SOGGA predicts that Ag1 Cu3 V6 (Amm2) (remark: doubtful: it includes the strain energy of another functional's geometry) has an energy of mixing from V3Cu2 and V3Ag2 in the I4/mmm structure of 24.03 meV/atom.